At the PET-MAD-S 1.6 (machine-learned potential) level, Ag6AsPS8 [Pm] shows an aggregate shear-wave velocity V_S of 1.726 km/s and a Debye temperature from elastic constants of 207.2 K.
According to optB88-vdW, MgRuGa [Pmmm] has an aggregate shear-wave velocity V_S of 2.910 km/s and a Debye temperature from elastic constants of 366.6 K.
At the DFT-PBEsol level, HfTa3In8 [I4/mmm] shows an aggregate shear-wave velocity V_S of 1.901 km/s and a Debye temperature from elastic constants of 228.9 K.
At the PET-OMAD-S (machine-learned potential) level, Ga4In2N2SbAs3 [P1] shows an aggregate shear-wave velocity V_S of 2.570 km/s and a Debye temperature from elastic constants of 310.8 K.
According to MACE-MPA-0+D3(BJ) (machine-learned potential), BeZnCd2SeTe3 [Amm2] has an aggregate shear-wave velocity V_S of 1.775 km/s and a Debye temperature from elastic constants of 195.0 K.
At the PET-OMat-S (machine-learned potential) level, Rb3ScAl2Sb3H3 [R3] shows an aggregate shear-wave velocity V_S of 1.678 km/s and a Debye temperature from elastic constants of 181.2 K.
At the DFT-r2SCAN level, SnSi5C6 [P3m1] shows an aggregate shear-wave velocity V_S of 6.442 km/s and a Debye temperature from elastic constants of 943.3 K.
At the DFT-PBEsol level, HfNb5Pd2 [Immm] shows an aggregate shear-wave velocity V_S of 2.220 km/s and a Debye temperature from elastic constants of 289.3 K.
At the DFT-PBEsol level, Fe3Co4Ge [P4/mmm] shows an aggregate shear-wave velocity V_S of 3.153 km/s and a Debye temperature from elastic constants of 470.5 K.
At the DFT-PBEsol level, Cd6TeSe5 [Cm] shows an aggregate shear-wave velocity V_S of 1.613 km/s and a Debye temperature from elastic constants of 175.9 K.
At the DFT-HSE06 level, PtPd2Cu [Cmmm] shows an aggregate shear-wave velocity V_S of 2.164 km/s and a Debye temperature from elastic constants of 298.6 K.
According to PET-MAD-S 1.6 (machine-learned potential), Ag4Zn2InGa [Cmmm] has an aggregate shear-wave velocity V_S of 1.162 km/s and a Debye temperature from elastic constants of 152.4 K.
At the MACE-MPA-0 (machine-learned potential) level, Zn3Ge3P3SbAs2 [Cm] shows an aggregate shear-wave velocity V_S of 2.325 km/s and a Debye temperature from elastic constants of 272.3 K.
According to SevenNet-0 (machine-learned potential), Hf2VRh9 [P-3m1] has an aggregate shear-wave velocity V_S of 2.197 km/s and a Debye temperature from elastic constants of 299.9 K.
According to MACE-MPA-0 (machine-learned potential), ZnCd2HgS3Se [Pm] has an aggregate shear-wave velocity V_S of 1.775 km/s and a Debye temperature from elastic constants of 201.1 K.
According to DFT-PBEsol, Cd6S5Se [C222] has an aggregate shear-wave velocity V_S of 1.853 km/s and a Debye temperature from elastic constants of 212.0 K.
At the PET-OMAD-S (machine-learned potential) level, InGaF6 [R-3] shows an aggregate shear-wave velocity V_S of 2.475 km/s and a Debye temperature from elastic constants of 338.8 K.
At the PET-MAD-S 1.6 (machine-learned potential) level, TaNb4W [C2/m] shows an aggregate shear-wave velocity V_S of 1.605 km/s and a Debye temperature from elastic constants of 206.8 K.
At the PET-MAD-S 1.6 (machine-learned potential) level, MgIn2Se2S2 [P1] shows an aggregate shear-wave velocity V_S of 1.988 km/s and a Debye temperature from elastic constants of 219.3 K.
At the DFT-PBEsol level, NaAsS2 [C2/c] shows an aggregate shear-wave velocity V_S of 2.228 km/s and a Debye temperature from elastic constants of 264.0 K.
According to DFT-PBEsol, RuTeSe [Pmn2_1] has an aggregate shear-wave velocity V_S of 3.048 km/s and a Debye temperature from elastic constants of 370.0 K.
At the MACE-MPA-0 (machine-learned potential) level, Ba2Cu3AgO4 [C2/m] shows an aggregate shear-wave velocity V_S of 1.665 km/s and a Debye temperature from elastic constants of 215.1 K.
At the PBEsol+D3(BJ) level, CdMg3SeTe3 [Amm2] shows an aggregate shear-wave velocity V_S of 1.650 km/s and a Debye temperature from elastic constants of 177.1 K.
According to DFT-HSE06, VCu2 [Immm] has an aggregate shear-wave velocity V_S of 2.446 km/s and a Debye temperature from elastic constants of 357.5 K.
At the DFT (LDA) level, LuScTa2O8 [P2] shows an aggregate shear-wave velocity V_S of 2.633 km/s and a Debye temperature from elastic constants of 388.7 K.
According to PET-OMAD-S (machine-learned potential), CaMg2ZnBi2N6 [P1] has an aggregate shear-wave velocity V_S of 2.646 km/s and a Debye temperature from elastic constants of 357.3 K.
According to DFT-PBEsol, CdNb2O6 [C2/m] has an aggregate shear-wave velocity V_S of 2.889 km/s and a Debye temperature from elastic constants of 407.2 K.
At the DFT-PBEsol level, Li2Tl2SSe3 [C2] shows an aggregate shear-wave velocity V_S of 1.478 km/s and a Debye temperature from elastic constants of 166.9 K.
According to DFT-PBEsol, Na2AgF3 [Immm] has an aggregate shear-wave velocity V_S of 2.110 km/s and a Debye temperature from elastic constants of 298.1 K.
According to Stillinger-Weber (force field), Cd3HgS3Te [Pc] has an aggregate shear-wave velocity V_S of 2.282 km/s and a Debye temperature from elastic constants of 252.3 K.
According to DFT-PBEsol, Ca4PAsBr2 [P2/m] has an aggregate shear-wave velocity V_S of 2.600 km/s and a Debye temperature from elastic constants of 287.2 K.
According to HSE03, BeGePAs [I2_12_12_1] has an aggregate shear-wave velocity V_S of 3.919 km/s and a Debye temperature from elastic constants of 486.2 K.